Computed values

Q: What does optB86b-vdW give for bromine monochloride (BrCl) (space group Cmcm)?
A: The average volume per atom is 28.4 A^3/atom.

Q: What does r²SCAN+U give for Ca2InCr3O8 (space group R-3m)?
A: The magnetic moment is 0.00 Bohr magnetons per atom.

Q: What does DFT-PBEsol give for C14 Ta2Ni3Si?
A: The ρ_calc is 12.41 g cm⁻³ and the electronic density of states at the Fermi level N(E_F) is 1.30 per eV per atom.

Task: estimate the DFT-PBE result for Sc2Ni2SnTe (space group R3m).
Answer: calculated VBM–CBM gap 0.20 eV

Task: estimate the r²SCAN+rVV10 result for K3Sc3Ti2O10 (space group Cmcm).
Answer: ρ_calc 3.27 g cm⁻³, E_hull (compound itself excluded from the hull) 43 meV/atom and energy of cohesion 6.21 eV/atom

Task: estimate the DFT-r2SCAN result for valentinite (antimony(III) oxide).
Answer: ρ_calc 5.64 g cm⁻³, E_hull (compound itself excluded from the hull) -58 meV/atom and energy of cohesion 4.09 eV/atom
Measurements on Sb2O3 (Pccn) find a density of 5.76 g/cm³ (valentinite, printed as specific gravity). Measurements on Sb2O3 (phase not stated) find a cohesive energy of 4.14 eV per atom (heats of formation).

Task: estimate the DFT-PBEsol result for HfMnP (space group P-62m).
Answer: enthalpy of formation -1.06 eV/atom

Task: estimate the r²SCAN+rVV10 result for CaMg2Mn6P6 (space group P-3m1).
Answer: maximum on-site magnetic moment 3.80 μB, saturation magnetic polarisation J_s 0.00 T and energetic preference for ferromagnetism over the lowest-lying alternative ordering -432 meV per magnetic atom

Task: estimate the DFT-r2SCAN result for Na5P3O10 (space group C2/c).
Answer: magnetic moment 0.00 Bohr magnetons per atom

Q: What does DFT-r2SCAN give for NaTl2GaF6 (space group Fm-3m)?
A: The enthalpy of formation is -2.62 eV/atom.

Task: estimate the DFT-r2SCAN result for Hg5Ga2Si2Te11 (space group P1).
Answer: enthalpy of formation -0.19 eV/atom

Q: What does DFT-r2SCAN give for Tb4N2Se3 (space group C2/m) (remark: 4f moments left out)?
A: The magnetic moment is 0.00 Bohr magnetons per atom.

Q: What does DFT-HSE06 give for Rb2CaCl4 (space group I4/mmm)?
A: The calculated VBM–CBM gap is 6.27 eV.

Task: estimate the DFT-r2SCAN result for Na3AuSe2 (space group R-3c).
Answer: average volume per atom 25.8 A^3/atom

Task: estimate the PBE with spin-orbit coupling, by independent particles and with the shift to HSE06's gap result for silver aluminum telluride (AgAlTe2) (space group I-42d) (gap: HSE06, wavelength: 589, thickness: 500).
Answer: ε_∞ (IPA+SOC) 7.82

Task: estimate the DFT-HSE06 result for Cs2PbNiF6 (space group Fm-3m).
Answer: spin-alignment-induced bandgap narrowing in HSE06 0.43 eV and FM-state bandgap (HSE06) 5.11 eV